Computed values

metathesis reaction Ti(CH3)Cl3 + SiH2I2 → TiCl3I + SiH2ICH3 in the gas phase by PW6B95-D3(BJ)//ωB97X-D3(BJ) (remark: not checked against measurements) -> heat of reaction ΔH at 298 K -76.0 kJ mol⁻¹
the reaction NH* + O* → OH* + N* on Ir(100) by rev-vdW-DF2 (remark: this method missed its lab check) -> activation energy relative to the separately adsorbed reactants 0.46 eV
hydroxylated (-111) surface of monoclinic ZrO2 with 4.5 bridging OH groups per nm², N atom (bonded to 2 C and Ta; one of 5 alike) of intact adsorbed Ta(NMe2)5, 0.75 nm⁻² coverage by HSE06 ΔSCF on r2SCAN+rVV10 geometries (remark: its lab check passed, but had no case like this; at best metastable, as a reacted form is lower; a bond of the surface opens) -> N 1s binding energy (referenced to the vacuum level of the adsorbate-free surface, calibrated to one measured line) 401.67 eV
transition state 2 for aqueous-phase rupture of the Al–As bond by H₂O in an Al(OH)2(H2O)-AsH2 cluster representing AlAs, 3 further explicit waters, in pure water, hydrolysis; at this point: H transfer by B3LYP-D4/C-PCM -> r(Al–As_leaving) 4.219 Å, absolute value of the imaginary frequency 902 cm-1